With DFT-r2SCAN, we obtain for LiTaO3 (space group #127) an energy relative to the R3c structure of 103.8 meV/atom.